First-principles data

crystal & system & functional & remark & electron effective mass m* [m0] \\
\hline
Hf$_2$ZrS$_2$Se$_4$ & two-dimensional structure, uniaxial ΔL/L$_0$ = +2.25% along the in-plane direction orthogonal to a shortest lattice vector & LDA & doubtful & 0.41 \\